Compound & Space group & Method & Atomic volume [Å3/atom] \\
\hline
Pd$_8$SnGe$_2$ & #12 & r2SCAN & 15.6 \\
EuHAt & #129 & r2SCAN+rVV10 & 26.4 \\
Pd$_4$Ag$_3$Zn & #139 & r2SCAN & 15.6 \\
C15H18O3S & P21 & r2SCAN+rVV10 & 8.8 \\
C$_{13}$H$_9$I$_4$N & #2 & r2SCAN+rVV10 & 14.6 \\
LaCu$_4$Ga$_8$ & #139 & r2SCAN & 15.8 \\
TlAgBe$_2$F$_6$ & #15 & r2SCAN & 14.1 \\
C$_2$H$_8$NO$_5$P & #14 & r2SCAN+rVV10 & 8.8 \\
NiInTe$_2$ & #122 & r2SCAN+rVV10 & 28.6 \\
Sr$_2$MnPt$_4$Sn$_3$ & #115 & r2SCAN & 22.6 \\
Sc$_3$Co$_2$Ag & #123 & r2SCAN & 17.1 \\
Rh$_5$Pt & #38 & r2SCAN & 14.0 \\